Calculated properties

Formula & Symmetry & Theory & Remark & Result \\
\hline
TlAgSe & Pnma & hybrid DFT (HSE06) & - & theoretical band gap 1.06 eV \\
alpha-GeTe & R3m & r2SCAN+rVV10 & - & magnetic moment 0.00 μB/atom \\
Hf4ZnSi & P4/mcc & DFT-LDA & - & volume per atom 17.9 A^3/atom \\
BaRe2O8 & I-4 & DFT (r2SCAN) & - & enthalpy of formation -2.18 eV per atom \\
Sn(OH)2 & Fdd2 & r2SCAN+rVV10 & - & magnetic moment 0.00 μB/atom \\
Cs2Ag2TiS4 & P42/mcm & r2SCAN+rVV10 & - & volumetric mass density 4.46 g/cm³; energy above the lowest-energy combination of other phases -53 meV atom⁻¹; E_coh 3.99 eV per atom \\
Li2PdSb & P6_3/mmc & DFT (r2SCAN) & - & magnetic moment 0.00 μB/atom \\
Sr4I5F3 & P-62m & DFT (r2SCAN) & - & theoretical band gap 3.93 eV \\
LiPaP2 & P2_1/c & r2SCAN+rVV10 & - & minimum optical phonon frequency at q = 0 77 cm-1; highest optical phonon frequency for q → 0 including the nonanalytic term 500 cm-1 \\
CoGe & P-62m & DFT (r2SCAN) & - & enthalpy of formation -0.07 eV per atom \\
Cr2CN & P-6m2 & DFT (PBEsol) & - & volume per atom 7.9 A^3/atom \\
SeCl2 & P4_12_12 & r2SCAN+D4 & - & magnetic moment 0.00 μB/atom \\
LiY3SiSe6S & P21 & r2SCAN+rVV10 & - & magnetic moment 0.00 μB/atom \\
ScRh2In & P4/mmm & DFT (r2SCAN) & - & enthalpy of formation -0.85 eV per atom \\
Ag2NiO2 & C2/m & DFT (r2SCAN) & the magnetic order is undecided & maximum on-site magnetic moment 0.89 Bohr magnetons; saturation magnetization 0.00 T; magnitude of the spin polarisation P at the Fermi energy 0.0 %; energetic preference for ferromagnetism over the lowest-lying alternative ordering -1 meV per magnetic atom \\
Tl2CaS2 & P-3m1 & DFT (r2SCAN) & - & volume per atom 28.5 A^3/atom \\